Mn4CP in #97, in the Mn4BC lattice; MS-B86bl; calculated bandgap energy 0.0 eV
HfTiRu2 in #225, +2.4% biaxial strain in (001), no Poisson relaxation; LDA (remark: doubtful); average band velocity magnitude at E_F 4.149 10⁵ m/s